An O atom (bonded to 2 In and 1 Zn at 1.98 to 2.24 Å) in amorphous In-Zn oxide (In:Zn = 2:1) (defect-free, quenched sample 3) was studied in HSE06 on r2SCAN geometries (remark: such values missed their lab check; a learned potential made the glass), where its quadrupole coupling C_Q of ¹⁷O equals 3.15 MHz.
tetragonal (P42/nmc) Hf0.5Zr0.5O2 with La on 12.5% of the cation sites and compensating vacancies on 3.12% of the O sites (clamped to the polar phase's (001) plane at -2% biaxial strain, in its own lowest orientation, one quasi-random Hf14Zr14La4O62 cell) was studied in r2SCAN+rVV10 (remark: the tetragonal cell is distorted, and is tetragonal only on average), where its mean Bader charge of Zr equals 2.69 e.
P replacing Si next to P replacing Si in HfSiO4 [I4_1/amd] (in its lowest form at each charge) was studied in HSE06 hybrid DFT (remark: the pair may not be bound; not checked against measurements), where its transition level above valence band (+2/0) equals 5.48 eV, its pressure coefficient of the transition level's height above the valence band (+2/0) equals 18 meV/GPa and its pressure coefficient of the transition level's depth below the conduction band (+2/0) equals 7 meV/GPa.
N migration by the interstitial mechanism in Os [P63/mmc] was studied in r2SCAN meta-GGA (remark: this method missed its lab check on diffusivities; reaching this path from the most stable site may cost more), where its migration barrier for diffusion in three dimensions (without zero-point energy) equals 1.71 eV and its migration barrier for diffusion in three dimensions (with zero-point energy) equals 1.66 eV.
Within transition-state theory with Eckart tunneling on ωB97M-V//ωB97X-D3(BJ), the protonolysis reaction Mo(NH2)2Cl3(g) + NH3(g) → Mo(NH2)3Cl2(g) + HCl(g) (remark: this method missed its lab check on rates) is found to have a log10 of the rate constant in cm³ molecule⁻¹ s⁻¹ (100 °C, high-pressure limit) of -14.8, a log10 of the rate constant in cm³ molecule⁻¹ s⁻¹ (200 °C, high-pressure limit) of -14.5, a log10 of the rate constant in cm³ molecule⁻¹ s⁻¹ (300 °C, high-pressure limit) of -14.4 and a log10 of the rate constant in cm³ molecule⁻¹ s⁻¹ (400 °C, high-pressure limit) of -14.2.
an undercoordinated O with one Hf neighbor near the interface of amorphous HfO2 on monolayer MoS2 (1.4 Å into the amorphous HfO2 from interface 1, total charge 0, reaction: O-H + H′2 → O-H′ + HH′) was studied in HISS (remark: one path at one site in one model; not checked against measurements), where its reaction energy (final less initial state) equals 0.00 eV.
An O atom (bonded to 4 In; 3.97 Å from the defect) at an O vacancy with one H 3.4 Å away (charge -1; as H on metal; the missing O was bonded to 1 In, 1 Ga and 2 Zn; the metals nearest to the vacant site are In at 1.4 Å, In at 2.1 Å, In at 2.1 Å, Zn at 3.0 Å and Ga at 3.4 Å) in amorphous In-Ga-Zn oxide (In:Ga:Zn = 4:2:3) was studied in r2SCAN meta-GGA (remark: not checked against measurements; a learned potential made the glass; metals trap two of the electrons, and in HSE06 such forms are almost never as stable as charge +1; without the cell's charged background, about 0.2 eV higher per unit of positive charge; with the core hole its sign may differ), where its initial-state O 1s binding-energy shift (relative to its element's mean in the defect-free film) equals -0.16 eV and its initial-state O 1s binding-energy shift (relative to the same atom without the defect) equals -0.15 eV.
the reaction 21/4 ZrSi2(s) + ZrCpCl3(g) → 11/2 ZrSi(s) + 5 SiC(s) + 3/4 ZrCl4(g) + 5/2 H2(g) was studied in optB88-vdW//rev-vdW-DF2 (remark: this method missed its lab check, putting depositions too far uphill), where its electronic reaction energy equals -2.51 eV, its reaction free energy with each gas at 1 bar (200 °C) equals -3.87 eV, its reaction free energy with each gas at 1 bar (300 °C) equals -4.03 eV and its reaction free energy with each gas at 1 bar (400 °C) equals -4.20 eV.
a free-standing (011) slab of polar orthorhombic (Pca21) HfO2 with 8 cation layers (polar axis c, with 1 × (O added as a peroxide) on each face per 37 Å² cell) was studied in r2SCAN on r2SCAN+rVV10 geometries (remark: not checked against measurements; includes the effect of the field from its faces' net charge; the bare film is only metastable; it may have no barrier to the lower form; only metastable), where its energy change from the bare film (per O added as a peroxide, taking up O2, negative if favorable) equals 0.108 eV.
Within r2SCAN+rVV10, the etch step CHF3(g) → CF2 (on 2 Si) + F (on 1 Si) + H (on 1 Si), with the surface's Si-Si parted (CHF3 breaking its C-F bond) on bare Si(111)-(2×2) with adatoms and rest atoms (1.54 nm² cell) is found to have a zero-point correction to the activation barrier (from the adsorbed state) of -0.06 eV, a zero-point correction to the transition-state energy (relative to the separated reactants) of -0.05 eV, a zero-point correction to the adsorption energy before reaction of 0.01 eV and a zero-point correction to the reaction energy (from the separated reactants to the product) of -0.12 eV.
Y replacing Hf next to N replacing O in ordered Hf0.5Zr0.5O2 [Pc] (polar orthorhombic phase, Hf and Zr in alternate (001) planes, charge +3, at a 3-fold site of O, C1 symmetry, local vibrational mode: the highest of 2) was studied in PBEsol at r2SCAN's lattice (remark: its lab check passed, but had no case like this), where its harmonic wavenumber equals 1106 cm-1.
Within PBEsol on r2SCAN+rVV10 geometries, perovskite-phase CaTiO3 with 2 sodium substituted for calcium and 1 oxygen vacancy for every 8 formula units (lowest arrangement found, stress-free, space group P1, pseudocubic axes a ≤ b ≤ c) (remark: this method missed its lab check) is found to have an optical permittivity along a of 5.92, an optical permittivity along b of 5.79 and an optical permittivity along c of 5.65.
Within HSE06 hybrid DFT, an As dangling bond (backed by two Ga and one In) with added OH near the interface of Al2O3 on In0.5Ga0.5As(110) (1.0 Å into the In0.5Ga0.5As from interface 2, the lower (110) face of In0.5Ga0.5As against Al2O3) (remark: one site in one model; shallow levels aren't counted; a lower structure may be missing; the passivant also bonds to other atoms) is found to have a stable charge across the gap of In0.5Ga0.5As of 0.00 e.
Within RPBE on r2SCAN geometries, Ga-for-Ti substitution in amorphous Ti38B25N37 (mean over sites) (remark: not checked against measurements; a learned potential made the glass; some hops end in hardly any well; sites were chosen for an easy hop of the host's atom) is found to have a barrier to hop into a neighbouring Ti vacancy of 0.51 eV and an activation energy of the vacancy hop relative to Ti's own (barrier difference less binding) of -0.74 eV.
The ligand transfer F* + AlCl(CH3)2 → Cl* + AlF(CH3)2, which hands Cl to a top La atom (originally bonded to 9 F; already with 1 Cl in place of as many F) on LaF3(0001) surface (1.33 nm² cell) was studied in HSE06-D3(BJ)//r2SCAN+rVV10 (remark: not checked against measurements), where its energy of the most strongly bound state found (relative to the separated reactants) equals -2.40 eV.
Within HSE06 on r2SCAN geometries, an O atom (bonded to 1 In and 2 Ga; 3.15 Å from the defect) at an O vacancy holding one H (charge -1; as H on metal; the missing O was bonded to 2 In and 2 Ga; nearest metals In at 1.9 Å, Ga at 1.9 Å, Ga at 2.1 Å, In at 2.6 Å and Ga at 3.5 Å) in amorphous oxide of In and Ga in the atomic ratio 2:1 (remark: such values missed their lab check; a learned potential made the glass; metals trap two of the electrons, and in HSE06 such forms are almost never as stable as charge +1) is found to have a quadrupole coupling C_Q of ¹⁷O of 3.79 MHz.